reaction SbCl2I⁺(g) → SbCl2⁺(g) + I(g) by ωB97M-V//ωB97X-D3(BJ) (remark: not checked against measurements) -> ΔE_diss(0 K) 0.78 eV
the gas-phase dissociation InO(OH)⁻ → InO + OH⁻ by ωB97M-V//ωB97X-D3(BJ) (remark: not checked against measurements) -> ΔE_diss(0 K) 2.78 eV
the gas-phase dissociation BCl2(OEt)⁻ → BCl(OEt) + Cl⁻ by ωB97M-V//ωB97X-D3(BJ) (remark: not checked against measurements; the ion is at best metastable; a dipole-bound anion wouldn't show in this basis) -> ΔE_diss(0 K) 1.25 eV
gas-phase reaction NbO2Cl⁻ → NbO2 + Cl⁻ by ωB97M-V//ωB97X-D3(BJ) (remark: not checked against measurements) -> ΔE_diss(0 K) 3.65 eV
gas-phase reaction MoBr2(CO)⁻ → MoBr(CO) + Br⁻ by ωB97M-V//ωB97X-D3(BJ) (remark: not checked against measurements) -> ΔE_diss(0 K) 2.20 eV
gas-phase CF3 elimination from Ta(CF3)Cl4⁻ yielding TaCl4⁻ by ωB97M-V//ωB97X-D3(BJ) (remark: not checked against measurements; a ground state's spin is unsure) -> ΔE_diss(0 K) 3.10 eV
gas-phase dissociation ZnMe(tBu)⁻ → ZnMe + tBu⁻ by ωB97M-V//ωB97X-D3(BJ) (remark: not checked against measurements; more diffuse functions might bind the anion more; the ion is at best metastable) -> ΔE_diss(0 K) 2.28 eV
gas-phase dissociation InH(NEtMe)⁻ → In(NEtMe) + H⁻ by ωB97M-V//ωB97X-D3(BJ) (remark: not checked against measurements) -> ΔE_diss(0 K) 1.99 eV
gas-phase dissociation BEtCl⁻ → BEt + Cl⁻ by ωB97M-V//ωB97X-D3(BJ) (remark: not checked against measurements) -> ΔE_diss(0 K) 1.22 eV
reaction WO2⁺(g) → WO⁺(g) + O(g) by ωB97M-V//ωB97X-D3(BJ) (remark: not checked against measurements) -> ΔE_diss(0 K) 5.81 eV
gas-phase dissociation Hf(NMe2)⁺ → Hf + NMe2⁺ by ωB97M-V//ωB97X-D3(BJ) (remark: not checked against measurements; an atom's spin-orbit lowering may be too small; a ground state's spin is unsure; the ion is taken intact, though it has a lower isomer) -> ΔE_diss(0 K) 6.80 eV
the gas-phase dissociation MoH6⁺ (rearranged) → MoH5⁺ (rearranged) + H by ωB97M-V//ωB97X-D3(BJ) (remark: not checked against measurements) -> ΔE_diss(0 K) 2.53 eV